[MACE-MPA-0 (machine-learned potential)] Sn2PbZnO6 [R3, rhombohedral]: elastic constant C44 = 53.65 GPa, Poisson's ratio (Hill average) = 0.315, longitudinal speed of sound in a polycrystal = 5.362 km/s, transverse speed of sound in a polycrystal = 2.787 km/s, elastic Debye temperature = 394.0 K
[HISS] Mn2SeTe [P3m1, trigonal], on the lattice of Cd2SeTe: elastic constant C44 = 14.02 GPa, largest spin moment on one atom = 4.744 μB, Poisson's ratio (Hill average) = 0.307, longitudinal speed of sound in a polycrystal = 3.700 km/s, transverse speed of sound in a polycrystal = 1.951 km/s, elastic Debye temperature = 205.4 K
[PET-MAD-S 1.6 (machine-learned potential)] Ti7As [I4/mmm, tetragonal]: elastic constant C44 = 60.67 GPa, Poisson's ratio (Hill average) = 0.368
[MACE-MPA-0 (machine-learned potential)] Ti5Ru4Al [P4/mmm]: elastic constant C44 = 79.05 GPa, Poisson's ratio (Hill average) = 0.316, longitudinal speed of sound in a polycrystal = 6.181 km/s, transverse speed of sound in a polycrystal = 3.205 km/s, elastic Debye temperature = 434.4 K
[SevenNet-l3i5 (machine-learned potential)] Al3Cu3Pt [R3m, rhombohedral]: elastic constant C44 = 44.85 GPa, Poisson's ratio (Hill average) = 0.355, longitudinal speed of sound in a polycrystal = 4.890 km/s, transverse speed of sound in a polycrystal = 2.317 km/s, elastic Debye temperature = 323.4 K
[SevenNet-0 (machine-learned potential)] Ru3Mn8Nb [P3m1, trigonal]: elastic constant C44 = 33.19 GPa, Poisson's ratio (Hill average) = 0.401, longitudinal speed of sound in a polycrystal = 5.567 km/s, transverse speed of sound in a polycrystal = 2.265 km/s, elastic Debye temperature = 331.5 K
[DFT-PBEsol] Ba2EuSb2 [P-3m1]: elastic constant C44 = 14.91 GPa, largest spin moment on one atom = 6.655 μB, Poisson's ratio (Hill average) = 0.322, longitudinal speed of sound in a polycrystal = 2.816 km/s, transverse speed of sound in a polycrystal = 1.444 km/s, elastic Debye temperature = 140.9 K
[MACE-MPA-0 (machine-learned potential)] Rh9CrV2 [P4/mmm, tetragonal], on the lattice of V2CrCo9: elastic constant C44 = 353.2 GPa, Poisson's ratio (Hill average) = 0.336, longitudinal speed of sound in a polycrystal = 9.263 km/s, transverse speed of sound in a polycrystal = 4.599 km/s, elastic Debye temperature = 691.5 K
[SevenNet-l3i5 (machine-learned potential)] Y4CPb2 [I4/mmm, tetragonal]: elastic constant C44 = 4.48 GPa, Poisson's ratio (Hill average) = 0.374, longitudinal speed of sound in a polycrystal = 3.561 km/s, transverse speed of sound in a polycrystal = 1.600 km/s, elastic Debye temperature = 179.8 K
[PET-OMat-S (machine-learned potential)] TiTaSi [P-62m, hexagonal]: elastic constant C44 = 111.5 GPa, Poisson's ratio (Hill average) = 0.267, longitudinal speed of sound in a polycrystal = 5.771 km/s, transverse speed of sound in a polycrystal = 3.253 km/s, elastic Debye temperature = 429.2 K
[EAM (force field)] Fe4MoTa [P-3m1, trigonal]: elastic constant C44 = 77.95 GPa, Poisson's ratio (Hill average) = 0.321, longitudinal speed of sound in a polycrystal = 5.615 km/s, transverse speed of sound in a polycrystal = 2.883 km/s, elastic Debye temperature = 408.0 K
[MACE-MPA-0 (machine-learned potential)] Nb4TiC3 [P63/mmc]: elastic constant C44 = 65.77 GPa, Poisson's ratio (Hill average) = 0.344, longitudinal speed of sound in a polycrystal = 7.160 km/s, transverse speed of sound in a polycrystal = 3.490 km/s, elastic Debye temperature = 493.2 K
[PET-MAD-S 1.6 (machine-learned potential)] AuCdBa6 [I4/mmm, tetragonal]: elastic constant C44 = 8.04 GPa, Poisson's ratio (Hill average) = 0.313
[vdW-DF2] Hg4CdTe5 [I-4, tetragonal]: elastic constant C44 = 13.82 GPa, Poisson's ratio (Hill average) = 0.343, longitudinal speed of sound in a polycrystal = 2.480 km/s, transverse speed of sound in a polycrystal = 1.213 km/s, elastic Debye temperature = 117.9 K
[PET-OMat-S (machine-learned potential)] NiAg4Al5 [P3m1]: elastic constant C44 = 1.87 GPa, Poisson's ratio (Hill average) = 0.447
[PET-OMat-S (machine-learned potential)] Cd2PbSiBi4 [I-42m, tetragonal]: elastic constant C44 = 16.63 GPa, Poisson's ratio (Hill average) = 0.357, longitudinal speed of sound in a polycrystal = 2.540 km/s, transverse speed of sound in a polycrystal = 1.198 km/s, elastic Debye temperature = 119.1 K
[PET-MAD-S 1.6 (machine-learned potential)] AlGaIn5Sb7 [R3m, rhombohedral]: elastic constant C44 = 38.92 GPa, Poisson's ratio (Hill average) = 0.298, longitudinal speed of sound in a polycrystal = 3.577 km/s, transverse speed of sound in a polycrystal = 1.920 km/s, elastic Debye temperature = 213.5 K
[PET-OMat-S (machine-learned potential)] AlCr2N [P6_3/mmc, hexagonal]: elastic constant C44 = 94.55 GPa, Poisson's ratio (Hill average) = 0.262, longitudinal speed of sound in a polycrystal = 6.147 km/s, transverse speed of sound in a polycrystal = 3.491 km/s, elastic Debye temperature = 519.0 K
[MACE-MPA-0 (machine-learned potential)] CoPt [P4/nmm]: elastic constant C44 = 116.8 GPa, Poisson's ratio (Hill average) = 0.322, longitudinal speed of sound in a polycrystal = 5.012 km/s, transverse speed of sound in a polycrystal = 2.570 km/s, elastic Debye temperature = 359.4 K
[MACE-MPA-0 (machine-learned potential)] Ru4NiCu5 [P3m1]: elastic constant C44 = 66.53 GPa, Poisson's ratio (Hill average) = 0.318, longitudinal speed of sound in a polycrystal = 5.385 km/s, transverse speed of sound in a polycrystal = 2.782 km/s, elastic Debye temperature = 396.3 K
[PET-OMat-S (machine-learned potential)] Pd6AlTe [P4/mmm, tetragonal]: elastic constant C44 = 28.88 GPa, Poisson's ratio (Hill average) = 0.396, longitudinal speed of sound in a polycrystal = 4.010 km/s, transverse speed of sound in a polycrystal = 1.665 km/s, elastic Debye temperature = 222.9 K
[DFT-PBEsol] Ga2Al4AsBi5 [P3m1]: elastic constant C44 = 20.11 GPa, Poisson's ratio (Hill average) = 0.293, longitudinal speed of sound in a polycrystal = 3.460 km/s, transverse speed of sound in a polycrystal = 1.871 km/s, elastic Debye temperature = 199.4 K
[MACE-MPA-0 (machine-learned potential)] CdMgTe2 [P-4m2, tetragonal]: elastic constant C44 = 16.98 GPa, Poisson's ratio (Hill average) = 0.338, longitudinal speed of sound in a polycrystal = 3.276 km/s, transverse speed of sound in a polycrystal = 1.619 km/s, elastic Debye temperature = 164.4 K
[CHGNet 0.3.0 (machine-learned potential)] La2NiCdO6 [R-3]: elastic constant C44 = 22.30 GPa, Poisson's ratio (Hill average) = 0.388, longitudinal speed of sound in a polycrystal = 5.000 km/s, transverse speed of sound in a polycrystal = 2.143 km/s, elastic Debye temperature = 307.2 K
[PET-OMat-S (machine-learned potential)] CuCo3Nb2 [R-3m, rhombohedral]: elastic constant C44 = 77.69 GPa, Poisson's ratio (Hill average) = 0.293, longitudinal speed of sound in a polycrystal = 5.847 km/s, transverse speed of sound in a polycrystal = 3.164 km/s, elastic Debye temperature = 447.0 K
[PET-OMat-S (machine-learned potential)] AlCo4Ti5 [P4/mmm, tetragonal]: elastic constant C44 = 61.39 GPa, Poisson's ratio (Hill average) = 0.340, longitudinal speed of sound in a polycrystal = 5.906 km/s, transverse speed of sound in a polycrystal = 2.909 km/s, elastic Debye temperature = 404.7 K
[DFT-PBEsol] Ru4Pt5Rh [P4/mmm, tetragonal]: elastic constant C44 = 205.2 GPa, Poisson's ratio (Hill average) = 0.280, longitudinal speed of sound in a polycrystal = 5.505 km/s, transverse speed of sound in a polycrystal = 3.042 km/s, elastic Debye temperature = 417.1 K
[MACE-MPA-0 (machine-learned potential)] Pb2LiNaCl6 [R3, rhombohedral], on the lattice of NaLiSn2Cl6: elastic constant C44 = 8.22 GPa, Poisson's ratio (Hill average) = 0.304, longitudinal speed of sound in a polycrystal = 2.574 km/s, transverse speed of sound in a polycrystal = 1.365 km/s, elastic Debye temperature = 148.2 K
[MACE-MPA-0 (machine-learned potential)] Ga2PtMn [P4/mmm, tetragonal] (remark: not the ground state): elastic constant C44 = 43.99 GPa, Poisson's ratio (Hill average) = 0.357, longitudinal speed of sound in a polycrystal = 4.339 km/s, transverse speed of sound in a polycrystal = 2.047 km/s, elastic Debye temperature = 281.5 K
[r2SCAN+D3(BJ)] Al2Ca2S5 [P-3m1, trigonal], on the lattice of Ca2Al2Se5: elastic constant C44 = 4.72 GPa
[MACE-MPA-0 (machine-learned potential)] Mg2BeSe2Te [P3m1, trigonal]: elastic constant C44 = 17.65 GPa, Poisson's ratio (Hill average) = 0.313, longitudinal speed of sound in a polycrystal = 4.803 km/s, transverse speed of sound in a polycrystal = 2.506 km/s, elastic Debye temperature = 282.9 K
[SevenNet-0 (machine-learned potential)] Zr4TiIn5 [P4/mmm]: elastic constant C44 = 44.41 GPa, Poisson's ratio (Hill average) = 0.398, longitudinal speed of sound in a polycrystal = 4.002 km/s, transverse speed of sound in a polycrystal = 1.647 km/s, elastic Debye temperature = 199.2 K